Computed values

Crystal & Symmetry & System & Method & Density of states N(E) averaged over approximately E$_F$ ± 0.2 eV [states/eV per atom] \\
\hline
WHfO$_4$ & #123 & +1.5% [001] uniaxial strain, lateral dimensions fixed & DFT (PBE) & 0.780 \\
Co$_5$RuTaNb & #25 & - & LAK & 0.666 \\